monoclinic ZrO2 (space group P21/c), F on O's site next to Y on Zr's site, charge -1, spin 1/2, on the O site with 3 Zr at a mean 2.09 Å, about C1 symmetry, nucleus: Zr with 7 O at 2.06 to 2.25 Å, 3.4 Å from the atom with the most spin | r²SCAN on HSE06 geometries (remark: hardly checked against measurements for such a metal; the orbital term is left out, and may be large; the isotropic part lacks core polarization; in a test radical the isotropic part was over 25% off the all-electron value) | ⁹¹Zr dipolar hyperfine term T (A∥ = a_iso + 2T): 1.30 MHz